| compound | case | theory | remark | ⟨M–O⟩ bond length of 2-coordinated surface O atoms [angstrom] | ⟨q_Bader⟩ of surface O_2c [e] | ⟨M–O⟩ bond length of 3-coordinated surface O atoms [angstrom] | ⟨q_Bader⟩ of surface O_3c [e] | ⟨M–O⟩ bond length of 4-coordinated surface O atoms [angstrom] | ⟨q_Bader⟩ of surface O_4c [e] |
|---|---|---|---|---|---|---|---|---|---|
| unsupported (100) nanosheet comprising 8 cationic layers of orthorhombic Pca21-HfO₂ | polar c axis, optimized in-plane lattice constants, as-cut surface areas used, unpassivated | r2SCAN+rVV10 | not checked against measurements | 1.99 | -1.25 | 2.08 | -1.32 | 2.20 | -1.35 |